At the DFT (LDA) level, MgTe (space group Fm-3m) shows a calculated band gap of 0.35 eV. Measurements on MgTe (phase not stated) find a band gap of 3.49 eV.
According to rMS-RPBEl, MnNiSe3 (space group R-3) (remark: doubtful: it includes the strain energy of another functional's geometry) has a formation energy of -0.27 eV per atom.
According to rev-vdW-DF2, Bi substituting for Ge in thortveitite-type Sc2Ge2O7 (space group C2/m) (1 in 6) has a net spin moment of the cell of 0.999 μB and a largest spin moment on one atom of 0.197 μB.
At the MACE-MPA-0 (machine-learned potential) level, InB3N4 (space group P3m1, #156) (remark: doubtful: it relaxed to a cell whose proportions differ from the given one's by over 8%) shows a shear modulus (Hill average) of 115.2 GPa, a Young's modulus (Hill average) of 293.8 GPa, an elastic constant C11 of 488.8 GPa, an elastic constant C12 of 109.6 GPa, an elastic constant C13 of 131.7 GPa and an elastic constant C33 of 283.6 GPa.
At the DFT-HSE06 level, the (11-20) surface of Fe2PtNi (space group R-3m, #166) (film thickness 5.2 Å) shows a calculated band gap of 0.00 eV.
According to DFT-PBEsol, the (110) surface of La4AgIn (space group P4/mmm, #123) (film thickness 11.1 Å) has a surface energy of 0.81 J/m².
According to GAM, a (001) slab of MoNi2 (~8 Å thick ({0001} of the parent hexagonal lattice), outermost Ni replaced by Pd) (remark: doubtful: the average over energy may be far from the value at the Fermi level itself, and can even change the other way) has a density of states within about 0.2 eV of the Fermi level of 0.955 states/eV per atom.
According to DFT-HSE06, the (0001) surface of MgGa2 (space group P6_3/mmc, #194) (film thickness 3.4 Å) has a density of states within about 0.2 eV of the Fermi level of 1.116 states/eV per atom.